Calculated properties

compound, space group, system, method, remark, result
NiTaO4, I41md, "(110) surface, 11.6 Å film", r2SCAN+rVV10, -, electron affinity 7.12 eV
WNb5C2N4, "Imm2, no. 44", "neutral v_Nb (site 3 of 3), 24-atom supercell, elemental reference states", BEEF-vdW, doubtful: it includes the strain energy of another functional's geometry, formation energy 4.83 eV
MoW2Nb(010) slab, "Immm, no. 71", d_slab = 4.5 Å, HISS, -, theoretical band gap 0.00 eV
Sc6IrSb2, P-62m, -, r²SCAN, -, volume 22.4 Å³ per atom
Co5Fe3(11-20) slab, "P3m1, no. 156", d_slab = 3.7 Å, HSE, -, theoretical band gap 0.00 eV
Pt4ScMgSi2, "Amm2, no. 38", "neutral v_Pt (site 2 of 2), 24 atoms/cell", optB88-vdW, -, density of states within about 0.4 eV of the Fermi level 0.358 states/eV per atom
Pb3CdTeSe3, P4mm, -, r²SCAN, -, volume 29.5 Å³ per atom
Pd4Cu3Ga, I4/mmm, "neutral Pd-on-Ga antisite, 32-atom cell", r²SCAN, -, density of states within about 0.4 eV of the Fermi level 0.349 states/eV per atom
GaInNAs, "R3m, no. 160", -, PET-OMat-S (machine-learned potential), -, elastic constant C44 25.09 GPa; Poisson's ratio (Hill average) 0.330; Vickers hardness (empirical estimate) 4.194 GPa; longitudinal speed of sound in a polycrystal 4.365 km/s; transverse speed of sound in a polycrystal 2.199 km/s; elastic Debye temperature 271.5 K
CoPd2, C2/m, "(001) surface, 5.9 Å film", PBEsol+DMFT, -, largest lasting moment of a d shell in the paramagnet 1.789 μB; largest instantaneous moment of a d shell 1.984 μB
InCu2Pd8(100) slab, "C2/m, no. 12", d_slab = 6.6 Å, r2SCAN+SOC, doubtful: it includes the strain energy of another functional's geometry, surface energy 1.76 J/m²
AlIn8, "I4/mmm, no. 139", -, HISS, -, theoretical band gap 0.00 eV
Pt5TlAs, P4/mmm, -, MGGAC, -, density of states within about 0.4 eV of the Fermi level 0.208 states/eV per atom
W2FeLiO8, "C2/c, no. 15", "Ni_Fe, site fraction 1/4", r2SCAN+rVV10, not the ground state, net spin moment of the cell 16 μB; largest spin moment on one atom 4.023 μB
Ga6In2N7Sb, "Pm, no. 6", "neutral Li_i, 32 atoms/cell", GGA-PBEsol, -, largest shift of a host atom 0.661 Å
BiNiTe, "Pmn21, no. 31", -, HSE, -, density of states within about 0.2 eV of the Fermi level 0.487 states/eV per atom